Computed values

the gas-phase dissociation SbS → Sb + S
functional: CCSD(T)//ωB97X-D3(BJ)
remark: not checked against measurements
bond strength (BDE, 0 K): 3.47 eV

(41-51) TB in WC-type TaN
functional: r2SCAN
remark: not checked against measurements
W_sep (perfect crystal, cleaved on the boundary planes): 6.43 J m⁻²

zinc-blende GeSi [F-43m], Mn-on-Si substitution
functional: r2SCAN
nearest-neighbor Mn-Ge distance (charge state 0): 2.44 Å
displacement of Mn from the lattice site in charge state 0: 0.06 Å
nearest-neighbor Mn-Ge distance (charge state -1): 2.42 Å
displacement of Mn from the lattice site in charge state -1: 0.07 Å
nearest-neighbor Mn-Ge distance (charge state -2): 2.39 Å
displacement of Mn from the lattice site in charge state -2: 0.13 Å

gaseous CHI2, name: diiodomethyl radical
functional: CCSD(T)//ωB97X-D3(BJ)
remark: not checked against measurements
vertical ionization energy: 7.71 eV
EA_v: 0.95 eV
EA (adiabatic): 1.93 eV
VDE of the anion: 2.72 eV

Ti(NMe2)4 adsorbed on hydroxylated hexagonal La2O3(0001), with 10.0 OH per nm², adsorbed without dissociation, 0.83/nm²
functional: rev-vdW-DF2//r2SCAN+rVV10
remark: not checked against measurements; one of several forms of this termination; the surface is metastable, as it has a lower form
E_ads (negative for stable adsorption): -0.92 eV

amorphous InGaO_x (In/Ga = 1/1), Ga atom (bonded to 4 O; 3.53 Å from the defect) at an O vacancy holding one H (charge -1; as H on metal; the missing O was bonded to 1 In and 2 Ga; nearest metals Ga at 1.9 Å, Ga at 2.1 Å, In at 2.2 Å, In at 3.5 Å and Ga at 3.7 Å)
functional: HSE06 on r2SCAN geometries
remark: such values missed their lab check; a learned potential made the glass; metals trap two of the electrons, and in HSE06 such forms are almost never as stable as charge +1; the sign means little, as η is near 1
C_Q (e²qQ/h) of ⁷¹Ga: 13.3 MHz

rutile-structured TiO2 with 2 aluminum substituted for titanium and 1 missing oxygen atom per 8 formula units, lowest arrangement found, (110) film strained 50% of the way to the lattice of IrO2, space group Cm, the ideal rutile cell's axes a ≤ b, single domain at 0 K and fixed strain
functional: r2SCAN+rVV10 with PBEsol's Born charges and ε∞
remark: this method missed its lab check; r2SCAN+rVV10 missed a lab check of how strain shifts anatase's soft mode; undoped rutile TiO2 comes out much too soft
out-of-plane polarization change ΔP⊥ under a field of 1 MV/cm applied in the softer sense: 3.01 μC cm⁻²
stored energy density U (E = 1 MV/cm, out of plane, softer polarity): 1.55 J/cm³

amorphous multicomponent oxide with In, Ga and Zn cations in a mole ratio of 4:2:3, O atom (bonded to 2 In and 2 Zn; 2.74 Å from the defect) at interstitial H (charge -1; as a hydroxyl; nearest metals In at 2.3 Å, In at 2.5 Å, Zn at 2.5 Å, In at 2.6 Å and In at 2.8 Å)
functional: r2SCAN
remark: not checked against measurements; a learned potential made the glass; metals trap two of the electrons, and in HSE06 such forms are almost never as stable as charge +1; without the cell's charged background, about 0.2 eV higher per unit of positive charge; with the core hole its sign may differ
initial-state O 1s core-level binding energy shift relative to the O average in the defect-free film: -0.30 eV
initial-state ΔBE(O 1s) vs. the same atom without the defect: 0.22 eV

a-Al2O3/a-In3GaZn2O8 interface with a nearby oxygen vacancy, distance to interface 1 = 3.9 Å, in a-In3GaZn2O8, nearest neighbors 1 × Ga, 2 × In, 1 × Zn
functional: HISS
remark: one site in one model; shallow levels aren't counted; the defect moves or rebonds away from this site; a lower structure may be missing
q for E_VBM ≤ EF ≤ E_CBM in a-In3GaZn2O8: 2 e

gas-phase ion-pair formation e⁻ + MgEt(OH) → MgEt⁺ + OH⁻ + e⁻
functional: PBE0-D3(BJ)//ωB97X-D3(BJ)
remark: not checked against measurements
Eth (thermochemical, 0 K): 9.37 eV

bare (10-10) face of AlN, Si atom (in C3H9Si; bonded to 3 C, and to N of the surface) of the adsorbed product of the step SiMe3(NMe2) → SiMe3* + NMe2*, surface coverage 1.08 nm⁻²
functional: HSE06 ΔSCF on r2SCAN+rVV10 geometries
remark: not checked against measurements; the product may have lower forms
binding-energy shift ΔEB of the Si 2p3/2 level from that of Si bound to N and 3 C in gaseous (CH3)3SiN(CH3)2: -0.12 eV

cyclo[CH2CH2CH2CH2CH2] adsorbed on Ni-terminated δ-Ni2Si(100) (axes b < a < c)
functional: r2SCAN+rVV10//rev-vdW-DF2
remark: the same calculation in rev-vdW-DF2 missed its lab check on binding energies
harmonic Gibbs free energy of adsorption at 10 Pa and 200 °C: 0.35 eV
harmonic Gibbs free energy of adsorption at 10 Pa and 300 °C: 0.59 eV
harmonic Gibbs free energy of adsorption at 10 Pa and 400 °C: 0.83 eV

gas-phase reaction ZnMeF → ZnF + Me
functional: a collision-limit estimate on r2SCAN-D4//PBE0-D3(BJ)
remark: not checked against measurements
log10 of an upper bound on the high-pressure rate constant in s⁻¹ at 200 °C: -15.4
log10 of an upper bound on the high-pressure rate constant in s⁻¹ at 300 °C: -9.6
log10 of an upper bound on the high-pressure rate constant in s⁻¹ at 400 °C: -5.5

Ce-substituted Pbca HfO2 (antipolar orthorhombic), Ce/(all cations) = 6.25%, film constrained in plane to the (111) net of the polar phase, biaxially strained by +1%, own lowest-energy orientation, alloy modeled by one Hf30Ce2O64 SQS
functional: r2SCAN+rVV10
remark: not checked against measurements
total energy relative to the ferroelectric orthorhombic (Pca2_1) film: -12.4 meV per formula unit

an N dangling bond (backed by two Si) near the interface of Si2N2O on Si(001), 4.6 Å into the amorphous Si2N2O from interface 1, total charge 0, reaction: N-H + H′2 → N-H′ + HH′
functional: r2SCAN
remark: one path at one site in one model; more than one step, with one saddle converged; only H's modes are counted; not checked against measurements
zero-point vibrational energy (ZPVE) correction to the forward barrier height, with H: -0.102 eV
ZPE correction to the forward barrier (D): -0.072 eV
ZPE correction to the reverse activation energy (H): -0.101 eV
ΔZPE of the reverse barrier with deuterium: -0.072 eV
ΔE_ZPE (reaction, H): -0.001 eV
zero-point vibrational energy (ZPVE) correction to the energy of reaction, deuterium case: 0.000 eV

clean Cu(111) surface, inhibitor layer of (diethylamino)trimethylsilane (bound by SiMe3(NEt2) → SiC7H18N* + ½ H2), supercell area of 1.48 nm²
functional: RPBE//r2SCAN+rVV10
remark: r2SCAN+rVV10 missed its lab check on layers' densities and losses; the full layer is unfavourable at 200 °C and 100 Pa; this layer may not form
saturated surface coverage, with filling stopped when sites run out or the energy gain per further molecule is more than 0.5 eV below that of the first: 0.7 molecules per nm²

Ga2O3 in the amorphous phase, O atom (neighbours Ga at 1.85 Å (which has 5 O), Ga at 1.88 Å (4 O), Ga at 1.90 Å (4 O); 2.42 Å from the defect) at an O vacancy holding one H (charge -1; as H on metal; the missing O was bonded to 4 Ga; nearest metals Ga at 1.9 Å, Ga at 2.1 Å, Ga at 2.2 Å, Ga at 2.3 Å and Ga at 3.2 Å)
functional: r2SCAN ΔSCF
remark: not checked against measurements; a learned potential made the glass; metals trap two of the electrons, and in HSE06 such forms are almost never as stable as charge +1; without the cell's charged background, about 0.2 eV higher per unit of positive charge
O 1s BE shift vs. mean O BE of the defect-free film: 0.50 eV

F⁺ fragment ion production via e⁻ + RuHF3 → RuHF2 + F⁺ + 2e⁻ in the gas phase
functional: B2GP-PLYP-D3(BJ)//ωB97X-D3(BJ)
remark: not checked against measurements; a ground state's spin is unsure
Eth (thermochemical, 0 K): 20.49 eV

gas-phase dissociative electron attachment e⁻ + BCl2(NHtBu) → BCl(NHtBu) + Cl⁻
functional: PBE0-D3(BJ)//ωB97X-D3(BJ)
remark: not checked against measurements
Eth (thermochemical, 0 K): 1.50 eV

HfZrO4 [Pc], Al on Hf's site next to C on O's site, an ordered alloy, in its lowest form at each charge
functional: r2SCAN
remark: the pair may not be bound; not checked against measurements
lowest principal value of the elastic dipole tensor for q = -3, EF = E_VBM (positive = expansive): 2.4 eV
middle of the three eigenvalues of the elastic dipole P, charge state q = -3, Fermi level pinned at the VBM, P > 0 for expansion: 10.6 eV
highest principal component of the elastic dipole tensor, P_max (charge state -3, Fermi level at the valence band maximum, positive for expansion of the host): 19.0 eV

free-standing (001) slab of polar orthorhombic (Pca21) HfO2 with 6 cation layers, polar axis c, 1×2 cell, with 2 × (OH⁻ added on the positive face and H⁺ added on the negative face), doped with 1 La for Hf and 1 F for O per 52 Å² cell, dopants in the outermost cation layer at the polarization's negative face
functional: PBEsol on r2SCAN+rVV10 geometries
remark: not checked against measurements; sensitive to the arrangement of H
Δ[E_vac(+P face) − E_vac(−P face)] on doping: 0.20 eV

the second transition state in the aqueous cleavage of the B-N bond of B(NH2)(OH)-NHB(NH2)2 (a cluster model of boron nitride) by HF2⁻, 3 further explicit waters, etchant at 1 mol/L, associative path; at this point: H transfer
functional: ωB97M-V/SMD//B3LYP-D4
WBI(B–N_leaving): 0.71
IAO charge on the central B atom: 0.90 e
IAO-derived partial atomic charge on the N being displaced: -0.81 e

Ta substituting for one Ru atom at a depth of 0.2 Å in Ru/Si-terminated RuSi(110) (CsCl structure)
functional: BEEF-vdW on rescaled rev-vdW-DF2 geometries
remark: the same calculation in rev-vdW-DF2 missed its lab check on pure metals
E_f(Ta_Ru) with respect to solid Ta and Ru: 1.03 eV
impurity segregation energy, E(this site) − E(same site type 4.2 Å deep): -0.93 eV

5-layer stack of MoS2 in AbA BcB AbA BaB CbC stacking, stacking listed bottom to top, anions in uppercase
functional: HSE06 on r2SCAN+rVV10 geometries
remark: not checked against measurements
valence band maximum at the Γ point with respect to the top-surface vacuum level: -5.692 eV
VBM weight on layer 1 from the bottom: 9 %
VBM weight on layer 2 from the bottom: 37 %
VBM weight on layer 3 from the bottom: 35 %
VBM weight on layer 4 from the bottom: 16 %
VBM weight on layer 5 from the bottom: 3 %

amorphous InGaO_x (In/Ga = 1/2), Ga atom (bonded to 4 O; to 5 O without the defect; 2.21 Å from the defect) at an O vacancy holding one H (charge -1; as H on metal; the missing O was bonded to 1 In and 3 Ga; nearest metals In at 2.0 Å, Ga at 2.1 Å, Ga at 2.2 Å, Ga at 2.4 Å and Ga at 3.2 Å)
functional: LAK on r2SCAN geometries
remark: such values missed their lab check; a learned potential made the glass; metals trap two of the electrons, and in HSE06 such forms are almost never as stable as charge +1
C_Q (e²qQ/h) of ⁷¹Ga: -19.4 MHz

reaction [Cu(C6H5O2)(H2O)3]⁺ ⇌ [Cu(C6H4O2)(H2O)2] + H2O + H⁺ in aqueous solution, ligand, in any protonation state: catecholate
functional: r2SCAN-D4/SMD//B3LYP-D4 with no outer waters and a literature proton hydration energy
remark: the same calculation in ωB97M-V/SMD missed its lab check; the method's mean absolute error on like measurements is 4.0 log units; a ligand is largely a radical, so the oxidation state is only formal
negative base-10 logarithm of the acid dissociation constant at 25 °C: 3.9

H interstitial near SiO2 on both polar faces of GaN, Ga-polar (0001) GaN/SiO2 interface #1, site 5.0 Å into GaN, 1-fold coordinated to N at q = +1, 3-fold to Ga at q = -1
functional: HSE06
remark: one site in one model; one charge is only metastable; this method missed its lab check
energy of the +1/0 transition level relative to the valence-band edge of GaN: 3.79 eV
(+1/0) charge transition level below the CBM of GaN: -0.58 eV
(+1/0) charge transition level above the a-SiO2 VBM: 4.81 eV
separation between the amorphous SiO2 conduction-band edge and the +1/0 trap level, EC − Et: 2.66 eV

CaAuIn [Pnma], r2SCAN structure, axes b < a < c
functional: r2SCAN with spin–orbit coupling + Boltzmann transport with a constant mean free path
remark: the same calculation in r2SCAN missed its lab check
Hall carrier concentration nH at 295 K (from the magnitude of the mean RH): 1.49 ×10²² cm⁻³
Hall mobility per nm of mean free path at 295 K: 1.82 cm²/Vs

Al [Fm-3m], W-O pair (W on Al's site and interstitial O), 108-site supercell, 5.23 Å apart, sharing no host neighbours, O beside 4 Al
functional: r2SCAN
remark: not checked against measurements; may not be converged with the k-mesh
pair binding energy (positive when binding is favorable): 0.044 eV

electron-induced heterolytic cleavage SiFClBrI → SiFClBr⁺ + I⁻ in the gas phase
functional: r2SCAN-D4//ωB97X-D3(BJ)
remark: not checked against measurements
Eth (thermochemical, 0 K): 8.18 eV

P21/c Hf0.5Zr0.5O2, film constrained in plane to the (011) net of the polar phase, biaxially strained by 0%, own lowest-energy orientation, alloy modeled by one Hf16Zr16O64 SQS
functional: r2SCAN+rVV10
remark: not checked against measurements
average clamped static dielectric constant: 23.8
static permittivity normal to the film (at fixed strain, with its long axis at about 45° to the film's normal, its twofold axis in the film's plane and the normal within its acute angle): 19.8
mean optical dielectric constant: 4.73
ε_min^S (static, smallest principal value): 16.6
median principal value of the static relative permittivity tensor, constant strain: 25.3
highest principal static relative permittivity at constant strain: 29.4

amorphous BN with sp² bonding, one N2 molecule, at the minimum-energy site of one simulation cell, centre 2.74 Å from the closest atom of the guest-free glass, closest contact N···B = 2.82 Å
functional: PBE0-D3(BJ) on r2SCAN+rVV10 geometries
remark: not checked against measurements; the glass is a bond-switching model; for the intact gas, which may also react with the glass
insertion energy (from the gas phase, negative when bound): 0.11 eV